We ran PBEsol on Sr2HfTiO6 (space group Amm2) (-0.8% biaxial strain in the (001) plane) (remark: doubtful) and found that its hole mass (harmonic mean over directions) is 1.317 m_e.

When Au$_2$In$_3$Sb (space group R3m, no. 160) is calculated with PBEsol, the volume is 23.9 Å³ per atom.